Simulation summary

We ran r²SCAN on wurtzite beryllia (P6_3mc, #186) (temperature: 300) and found that its c-axis lattice thermal conductivity at 300 K from the Boltzmann transport equation with r2SCAN is 373.05 W/m·K. In experiments on it, the thermal conductivity is 250 W/(m K) (substrate).
We ran r²SCAN on orthorhombic caesium iodate (Pmn2_1, #31) (temperature: 300) and found that its c-axis lattice thermal conductivity at 300 K from the Boltzmann transport equation with r2SCAN is 0.84 W/m·K.